DFT results

crystal & system & theory & remark & ⟨ICOHP⟩ of F–Rh bonds, added F bound to 2 Rh [eV] & mean ICOBI per F–Rh bond, added F with 2 Rh neighbors \\
\hline
bare Rh(111) following fluorine adsorption, 16.1 × 10¹⁴ cm⁻² F added & A = 0.75 nm² per surface cell & r²SCAN+rVV10 & a rebuilt layer, which a real surface needn't reach; from a provisional projection; r2SCAN+rVV10's magnetism here may be an artefact & -2.36 & 0.29 \\